Computed values

hybrid DFT (HSE06) predicts that Zr2TiHfO8 (space group Imm2) has an average volume per atom of 12 Å³ per atom.
DFT-PBEsol gives SrAg2GaSn (space group Imm2) a bulk resistivity at room temperature of 27 μΩ·cm.
DSH predicts that Ag2Al2SSe3 (space group C2) has a computed energy gap of 3.1 eV.
mTASK predicts that BaBi2B2O7 (space group R32) has a computed smallest valence-to-conduction band gap at the same k-point of 4.049 eV.
vdW-DF3-opt1 predicts that NbNiCuAl (space group P-6m2) has an average volume per atom of 14 Å³ per atom.
SCAN gives Mg4ZnO5 (space group Immm) (biaxial ε∥ = -2%, (010) plane) a computed smallest valence-to-conduction band gap at the same k-point of 4.493 eV.
r²SCAN+D4 predicts that LaBrI2 (space group Cmcm) has a harmonic average of the effective mass of holes over crystal directions of 0.714 m_e.
rVV10 predicts that HfSn2S4Se2 (space group Cm) (biaxial ε∥ = +2.4%, (001) plane) (remark: without LO-TO splitting) has a highest phonon wavenumber at q = 0 (without LO–TO splitting) of 293 cm-1.